(0001)-oriented Co3PtNi3 surface (#176), film 6.1 angstroms in thickness | DFT-r2SCAN | work function Φ 5.02 eV
(100)-oriented LaNiAs2 surface (#129), film 5.9 angstroms in thickness | BLYP | work function Φ 3.10 eV
(010)-oriented Lu2Pt surface (#62), film 4.6 angstroms in thickness | DFT-PBEsol | work function Φ 2.90 eV
Mg2PtSn (P63/mmc), (0001) surface, 8.4 Å film | DFT-r2SCAN | work function Φ 2.60 eV
(001)-oriented YbAuIn2 surface (#63), film 15.0 angstroms in thickness | DFT-PBEsol | work function Φ 4.05 eV
BaAu3Si (I4mm), (100) surface, 9.3 Å film | DFT-PBEsol | work function Φ 3.63 eV
(010)-oriented ZrWMoN2 surface (#9), film 7.8 angstroms in thickness | DFT-r2SCAN | work function Φ 3.30 eV
(11-20)-oriented La2Au6Al surface (#164), film 9.4 angstroms in thickness | DFT-PBEsol | work function Φ 4.30 eV
(100)-oriented MnNi4Ge surface (#12), film 15.0 angstroms in thickness | DFT-HSE06 | work function Φ 3.93 eV
MoReS3Te (Pmn21), sheet, 1 layer | r2SCAN+D3(BJ) (remark: doubtful) | work function Φ 4.69 eV
SrCaAg (I4mm), (100) surface, 9.5 Å film | DFT-PBEsol | work function Φ 3.08 eV
(11-20)-oriented Ti2GaC surface (#166), film 6.1 angstroms in thickness | DFT-r2SCAN | work function Φ 3.31 eV
(110)-oriented SrAu3Sn2 surface (#12), film 9.2 angstroms in thickness | r2SCAN+SOC | work function Φ 3.60 eV
BaIn4Ge2 (P42/mnm), (001) surface, 6.7 Å film | DFT-r2SCAN | work function Φ 3.87 eV
RuTlOCl4, Se_Cl center in a sheet, 1/16 substitution | DFT-HSE06 (remark: doubtful) | work function Φ 6.88 eV
(110)-oriented VMn2Ga surface (#225), film 4.1 angstroms in thickness | DFT-PBEsol (remark: doubtful) | work function Φ 4.61 eV